Computed values

tr3-calcium disilicide; r2SCAN; lowest q = 0 optical phonon frequency ν_opt (minus sign if imaginary) 169.6 cm^-1
Pt2Cu3Al3 in P-6m2; SevenNet-l3i5 (machine-learned potential); lowest q = 0 optical phonon frequency ν_opt (minus sign if imaginary) -56.90 cm^-1
cubic MoNiTi2 in Fm-3m; PBEsol; lowest q = 0 optical phonon frequency ν_opt (minus sign if imaginary) 208.4 cm^-1
orthorhombic CuMgP in Pnma, under biaxial strain of -1% in the (100) plane; SevenNet-l3i5 (machine-learned potential); lowest q = 0 optical phonon frequency ν_opt (minus sign if imaginary) 74.67 cm^-1
trigonal Cd2STe in P3m1; PET-OMat-S (machine-learned potential); lowest q = 0 optical phonon frequency ν_opt (minus sign if imaginary) 33.64 cm^-1
tetragonal CoSn2 (cobalt distannide) in I4/mcm; PBEsol; lowest q = 0 optical phonon frequency ν_opt (minus sign if imaginary) 104.2 cm^-1
rhombohedral Al2AsP in R3m, under biaxial strain of +2% in the (0001) plane; PBEsol; lowest q = 0 optical phonon frequency ν_opt (minus sign if imaginary) 87.10 cm^-1; average high-frequency dielectric constant 9.038
hcp iron in P6_3/mmc, under biaxial strain of +0.75% in the (10-10) plane; EAM (force field); lowest q = 0 optical phonon frequency ν_opt (minus sign if imaginary) 76.57 cm^-1
hexagonal Be3Bi2InP in P-6m2; MACE-MPA-0 (machine-learned potential) (remark: doubtful: it relaxed to a cell whose proportions differ from the given one's by over 8%); lowest q = 0 optical phonon frequency ν_opt (minus sign if imaginary) -271.0 cm^-1
half-Heusler zirconium nickel tin, under biaxial strain of +1% in the (001) plane; LDA; lowest q = 0 optical phonon frequency ν_opt (minus sign if imaginary) 195.2 cm^-1
rhombohedral Cl4PbSr in R-3m; PBE; lowest q = 0 optical phonon frequency ν_opt (minus sign if imaginary) 37.99 cm^-1; average high-frequency dielectric constant 3.671; isotropically averaged refractive index n(λ → ∞) 1.916; signed birefringence (n_ε − n_ω) -0.016
trigonal PtS2 (platinum disulfide) in P-3m1, -1% strain applied along the [11-20] axis; PBE+D3(BJ); lowest q = 0 optical phonon frequency ν_opt (minus sign if imaginary) 294.0 cm^-1
rhombohedral FeNb2Pt3 in R-3m; MACE-MPA-0 (machine-learned potential) (remark: not the ground state); lowest q = 0 optical phonon frequency ν_opt (minus sign if imaginary) -51.48 cm^-1
trigonal Mg3SeTe2 in P3m1; PET-OMAD-S (machine-learned potential); lowest q = 0 optical phonon frequency ν_opt (minus sign if imaginary) 31.02 cm^-1
gray selenium; PET-OMAD-S (machine-learned potential) (remark: doubtful: it relaxed to a cell whose proportions differ from the given one's by over 8%); lowest q = 0 optical phonon frequency ν_opt (minus sign if imaginary) 114.9 cm^-1
4H-copper in P6_3/mmc, [11-20] axis strained by +1.5%, remaining dimensions unchanged; LDA; lowest q = 0 optical phonon frequency ν_opt (minus sign if imaginary) 82.84 cm^-1
rhombohedral GeIr4Si3 in R3; PET-OMat-S (machine-learned potential); lowest q = 0 optical phonon frequency ν_opt (minus sign if imaginary) 95.63 cm^-1
calcite-type GaBO3 in R-3c; CHGNet 0.3.0 (machine-learned potential); lowest q = 0 optical phonon frequency ν_opt (minus sign if imaginary) 172.2 cm^-1
SnZnO2 in P4mm; PBE+D3(BJ); lowest q = 0 optical phonon frequency ν_opt (minus sign if imaginary) -201.1 cm^-1
Ag2TaAsO6 in R-3; PBE; lowest q = 0 optical phonon frequency ν_opt (minus sign if imaginary) 81.56 cm^-1
monoclinic Se4SnZr in P2/m; LDA; lowest q = 0 optical phonon frequency ν_opt (minus sign if imaginary) 37.85 cm^-1
HgZn3Te4 in P3m1; SevenNet-l3i5+D3(BJ) (machine-learned potential); lowest q = 0 optical phonon frequency ν_opt (minus sign if imaginary) 19.69 cm^-1
trigonal In2NP in P3m1; r2SCAN; lowest q = 0 optical phonon frequency ν_opt (minus sign if imaginary) 61.96 cm^-1
beta-InSe in P63/mmc, -1.5% biaxial strain in the (0001) plane; PBE+D3(BJ); lowest q = 0 optical phonon frequency ν_opt (minus sign if imaginary) 15.66 cm^-1